Cs2TiMo3O12 (C2) by r²SCAN → volume per atom 19.9 Å^3/atom
AlGaHgSiAs4(1 0 2) surface (P-421m) by r²SCAN → ionization energy 5.37 eV